ωB97M-V/SMD//B3LYP-D4 with no outer waters run on aqueous [TaCl5(H2O)], octahedral, singlet finished: lowest Wiberg bond order from Ta to Cl = 0.87, highest Wiberg bond order from Ta to Cl = 1.05, Wiberg bond order from Ta to water = 0.38